According to RPBE ΔSCF on r2SCAN+rVV10 geometries, a surface Ru atom (bonded to 6 Al and 4 Ru, and to 2 C of the adsorbate; 0.2 Å above the adsorbate-free surface's top heavy atom; one of 2 alike) beside intact adsorbed aniline on bare RuAl(110) (coverage 1.00 per nm²) (remark: its lab check passed, but had no case like this) has a core-level Ru 3d5/2 binding-energy shift (relative to the substrate's own line) of 0.21 eV.